Computed values

Calculations on 1T-VTe2 (P-3m1, no. 164) with rev-vdW-DF2 yield a density of states within about 0.4 eV of the Fermi level of 0.857 states/eV per atom, a spin polarisation near the Fermi level of 21.69 % and a largest spin moment on one atom of 0.788 μB.
With HISS, we obtain for cubic CdCoNiIn (F-43m, no. 216) (remark: not the ground state) a magnetic moment of 0.5 μB/atom.
With PBEsol+DMFT, we obtain for tetragonal LiCa2CuO4 (P4/mmm, no. 123) a largest lasting moment of a d shell in the paramagnet of 0.025 μB and a largest instantaneous moment of a d shell of 0.813 μB.
Calculations on orthorhombic LaSc2Si (Cmcm, no. 63) with GGA-PBEsol yield a density of states within about 0.4 eV of the Fermi level of 1.337 states/eV per atom.
With SevenNet-l3i5 (machine-learned potential), we obtain for orthorhombic Co4Ni4N (Pmm2, no. 25) (2 + 2 superlattice) a bulk modulus of 258 GPa.
With HSE06 hybrid DFT, we obtain for rhombohedral ZnCdTi2O6 (R3, no. 146) (2 + 2 superlattice) a volume of 11 Å³/atom.
With rMS-RPBEl, we obtain for rhombohedral Al2PBi (R-3m, no. 166) a reflectance at 589 nm of 53.82 %, a refractive index at 589 nm of 3.919, an extinction coefficient at 589 nm of 3.122, a refractive index at 193 nm of 0.724 and an extinction coefficient at 193 nm of 2.517.
With r2SCAN meta-GGA, we obtain for monoclinic La2SeSF2 (P2_1/m, no. 11) (2 + 2 superlattice) a formation energy of -3.4 eV/atom.
Calculations on ZrPt2Ga (P63/mmc) with HSE06 hybrid DFT yield a density of states within about 0.4 eV of the Fermi level of 0.355 states/eV per atom.
Calculations on orthorhombic Ir2Si (Pnma, no. 62) with r2SCAN meta-GGA yield a volume of 14 Å³/atom.
Calculations on orthorhombic Nb2SeS (Pmm2, no. 25) (3 + 3 superlattice) with PET-OMat-S (machine-learned potential) yield a volume of 17 Å³/atom.
With mBEEF, we obtain for CsSrSb (P4/nmm) a hole mass (harmonic mean over directions) of 1.205 m_e.
Calculations on trigonal Sn4S2Se5Te (P3m1, no. 156) with SCAN yield a density of states within about 0.4 eV of the Fermi level of 0.144 states/eV per atom.
Calculations on orthorhombic HfVNi2Ge2 (Pmm2, no. 25) (2 + 2 superlattice) with GGA-PBEsol yield a magnetic moment of 0.0 μB/atom.
Calculations on trigonal HfTiNi3CuGa2 (P3m1, no. 156) (1 + 1 superlattice) with LAK yield a density of states within about 0.4 eV of the Fermi level of 0.463 states/eV per atom.
Calculations on HfZrTi2Te8 (P2/m) (1 + 1 superlattice) with r²SCAN+D3(BJ) yield a density of states within about 0.4 eV of the Fermi level of 0.373 states/eV per atom.
With GGA-PBEsol, we obtain for orthorhombic Ag2PbSe3 (Cmc2_1, no. 36) a volume of 28 Å³/atom.
Calculations on trigonal MgCo2Zn3Sn2 (P3m1, no. 156) with r2SCAN meta-GGA yield a density of 7.435 g/cm³, a mean distance to the nearest neighbour of 2.522 Å, a lattice constant a of 4.271 Å, a lattice constant c of 8.140 Å and a mean distance from Sn to its 3 nearest neighbours of 2.468 Å.
Calculations on trigonal Ca2MgH6 (P-3m1, no. 164) with GGA-PBEsol yield a formation energy of -0.5 eV/atom.
With SevenNet-l3i5+D3(BJ) (machine-learned potential), we obtain for a 2D sheet of LuOBr (two layers, turned 180°, Br over O) a binding energy of the two layers of 0.267 J/m².
With GGA-PBEsol, we obtain for tetragonal RbCuC2 (P4_2/mmc, no. 131) a median energy of the optical transitions of 4.246 eV.
Calculations on hexagonal AgCu3Au3In (P-6m2, no. 187) (1 + 1 superlattice) with HSE06 hybrid DFT (remark: doubtful: the k-mesh, or the interpolation on it, may be too coarse) yield a density of states within about 0.4 eV of the Fermi level of 0.201 states/eV per atom.
With AFQMC, we obtain for cubic RbBaP (F-43m, no. 216) a bulk modulus of 21 GPa.
With PET-MAD-S 1.6+D3(BJ) (machine-learned potential), we obtain for AcHClI (R3m) a formation energy of -1.9 eV/atom.